With r2SCAN+rVV10, we obtain for a Si atom (in C3H9Si; bonded to 3 C, and to F of the surface) of reacted SiMe3Cl (split into C3H9Si (on F) and Cl (on Ga)) on fluorinated β-phase Ga₂O₃(010) with terminal and bridging F densities of 2.9 and 8.7 per nm² (coverage 0.73 per nm²) (remark: the surface is metastable, as it has a lower form; other products may be lower) a shortest bond length Si-C of 1.84 Å, a longest bond length Si-C of 1.85 Å, a bond length Si-F (to the surface) of 1.70 Å and a height above the adsorbate-free surface's top heavy atom of 1.6 Å.